Simulation summary

With r²SCAN, we obtain for SrGe (strontium monogermanide) [Cmcm] a formation energy from the elements of -0.71 eV atom⁻¹.
Calculations on RaIBr [F-43m] with r²SCAN+rVV10 yield a net magnetization of 0.00 μB/atom.